{"compound": "Rb2FeI2Br2", "space_group": "P21212", "method": "r2SCAN+U", "cell volume per atom [A^3/atom]": 50}